Simulation summary

| formula | functional | remark | result |
|---|---|---|---|
| gas-phase reaction GaEt3 → GaEt2 + Et | ωB97M(2)//PBE0-D3(BJ) | not checked against measurements | BDE at 298 K 298.5 kJ/mol |
| gas-phase reaction HfF4(NHMe2) → HfF4 + HNMe2 | ωB97M-V//PBE0-D3(BJ) | not checked against measurements | BDE at 298 K 116.6 kJ/mol; reaction free energy at 298 K and 1 bar 71 kJ/mol; reaction free energy at 500 K and 1 bar 38 kJ/mol; reaction free energy at 700 K and 1 bar 6 kJ/mol |
| gas-phase reaction BH3(OMe2) → BH3 + Me2O | ωB97M-V//PBE0-D3(BJ) | this method missed its lab check | BDE at 298 K 81.5 kJ/mol; reaction free energy at 298 K and 1 bar 39 kJ/mol; reaction free energy at 500 K and 1 bar 10 kJ/mol; reaction free energy at 700 K and 1 bar -18 kJ/mol |
| the gas-phase reaction YCl2(OMe) → YCl2 + OMe | PBE0-D3(BJ) | not checked against measurements | BDE at 298 K 468.3 kJ/mol; reaction entropy at a temperature of 298 K and a pressure of 1 bar 138 J/(mol K) |
| gas-phase reaction BCpMe2 → BMe2 + Cp | ωB97M-V//PBE0-D3(BJ) | not checked against measurements | BDE at 298 K 363.9 kJ/mol; reaction free energy at 298 K and 1 bar 306 kJ/mol; reaction free energy at 500 K and 1 bar 266 kJ/mol; reaction free energy at 700 K and 1 bar 227 kJ/mol |
| gas-phase reaction W(OMe)6 → W(OMe)5 + OMe | r²SCAN-D4//PBE0-D3(BJ) | not checked against measurements | BDE at 298 K 336.1 kJ/mol |
| gas-phase reaction Si(NH2)3(NMe2) → Si(NH2)3 + NMe2 | ωB97M-V//PBE0-D3(BJ) | not checked against measurements | BDE at 298 K 421.5 kJ/mol; reaction free energy at 298 K and 1 bar 360 kJ/mol; reaction free energy at 500 K and 1 bar 318 kJ/mol; reaction free energy at 700 K and 1 bar 277 kJ/mol |
| gas-phase reaction ZrCp(OH)3 → ZrCp(OH)2 + OH | CCSD(T)//PBE0-D3(BJ) | not checked against measurements | BDE at 298 K 488.1 kJ/mol |